First-principles data

According to LDA, cubic Cu<sub>3</sub>BiTe<sub>4</sub> [P-43m] has an E<sub>form</sub> of 0.0 eV atom⁻¹.
According to r2SCAN+SOC, tetragonal LaCdIn<sub>5</sub> [P4/mmm] has an E<sub>form</sub> of -0.3 eV atom⁻¹.
According to RPA@r2SCAN, trigonal PtSnMoSe<sub>6</sub> [P3m1] has an E<sub>form</sub> of -0.4 eV atom⁻¹.
At the rVV10 level, triclinic C<sub>8</sub>H<sub>9</sub>NTe [P-1] shows an E<sub>form</sub> of -0.1 eV atom⁻¹.